DFT results

| Formula | System | Theory | Si-Si distance at the transition state (a bond that the reaction forms, shorter of two) [Å] | Si-Si distance at the transition state (a bond that the reaction forms, longer of two) [Å] | Si-Si distance at the transition state (a bond that the reaction breaks) [Å] |
|---|---|---|---|---|---|
| clean Si(111)-2×2 with adatoms | reaction Si3H8(g) → Si2H5* + SiH3* (dissociative adsorption; Si2H5 goes to the Si adatom and SiH3 to the Si rest atom) at an adatom and the nearest rest atom (bare Si and bare Si), 1.54 nm² surface cell | r2SCAN+rVV10 | 2.83 | 3.00 | 2.45 |